Task: estimate the HSE result for an Ag$_{2}$O$_{4}$Se(001) slab (Fddd, orthorhombic) (9.4 Å thick film).
Answer: valence band maximum below the vacuum level 7.49 eV